First-principles data

L12 TaRh3 by optB88-vdW => theoretical band gap 0.0 eV
Ti2Au (space group I4/mmm) by WC => density of states within about 0.4 eV of the Fermi level 0.804 states/eV per atom